DFT results

compound, system, method, remark, result
ligand-exchange pathway from IrF6 + SiCl4 to IrClF5 + SiCl3F in the gas phase, -, ωB97X-D3(BJ), -, reaction entropy at 298 K and 1 bar 27.2 J/(mol K); zero-point contribution to the reaction enthalpy -0.1 kJ/mol
gaseous Al(CH2SiMe3)Cl2⁺, "doublet, rearranged, cation of: dichloro(trimethylsilylmethyl)aluminium", ωB97X-D3(BJ), -, shortest Al-C distance 2.155 Å; shortest Al-Cl distance 2.057 Å
gaseous NiPr, name: isopropylnitrene, binary-encounter-Bethe (BEB) theory on Hartree-Fock orbitals with an ωB97M-V threshold, not checked against measurements, total electron-impact ionization cross section at 100 eV 9.25 Å²; total electron-impact ionization cross section at 200 eV 7.46 Å²; total electron-impact ionization cross section at 500 eV 4.42 Å²; total electron-impact ionization cross section at 1000 eV 2.69 Å²
an isolated pair of neutral Cu and Mo atoms, "lowest electronic state found, spin-unrestricted", scalar-relativistic r2SCAN, -, net number of unpaired spins (2.2 Å apart) 5